Calculated properties

Crystal  Symmetry  Functional  Lowest optical phonon at the zone centre (negative if imaginary) [cm⁻¹]
orthorhombic TaIrCu  Imm2  PBEsol  113.0